First-principles data

Task: estimate the RPBE result for Nd₅GaSe₄(130) surface (space group I4/m, tetragonal).
Answer: energy of nitrogen adsorption with the revised Perdew–Burke–Ernzerhof (RPBE) functional -0.17 eV

Q: What does r2SCAN+rVV10 give for Sr₃Hg₂Tl (space group Cmmm, orthorhombic)?
A: The elongation of the equilibrium crystal shape is 1.01, the flatness of the equilibrium crystal shape is 1.019, the percentage area of the main crystallographic form in the equilibrium habit is 24 %, the Wulff-averaged surface energy is 0.72 J/m², the E_f of a 5 nm nanoparticle is -0.397 eV per atom and the equilibrium crystal shape (ECS) sphericity Ψ is 0.95.

Task: estimate the PBEsol result for Hf₃Re (space group Immm, orthorhombic).
Answer: bulk modulus K 141 GPa

Q: What does r2SCAN+rVV10 give for Y6CN2 (space group C2/m)?
A: The highest magnetic moment on any atom is 0.13 μB, the saturation magnetization is 0.00 T, the abs((N_↑ − N_↓)/(N_↑ + N_↓)) at EF is 0.00 % and the energy by which FM order is favored over the best competing order is -31 meV per magnetic atom.

Task: estimate the HSE06 result for Ag₂AlBS₄ (space group I4̄, tetragonal).
Answer: V/N 18.7 A^3/atom

Task: estimate the rev-vdW-DF2 result for the (01-12) surface of 1T-MoS2 (space group P-3m1) (remark: perhaps lowered by a distortion).
Answer: γ_surf 0.32 J/m²

Task: estimate the r2SCAN+rVV10 result for LuSc₂ (space group Cmcm, orthorhombic).
Answer: Wulff-averaged surface energy 1.40 J/m², flatness of the equilibrium crystal shape 1.012, elongation of the equilibrium crystal shape 1.01, equilibrium crystal shape (ECS) sphericity Ψ 0.96 and E_f of a 5 nm nanoparticle 0.296 eV per atom

Task: estimate the r2SCAN+rVV10 result for CaRhBi (space group Pnma, orthorhombic).
Answer: elongation of the equilibrium crystal shape 1.01, flatness of the equilibrium crystal shape 1.11, percentage area of the main crystallographic form in the equilibrium habit 23 %, Wulff-averaged surface energy 1.013 J/m², E_f of a 5 nm nanoparticle -0.467 eV per atom and equilibrium crystal shape (ECS) sphericity Ψ 0.96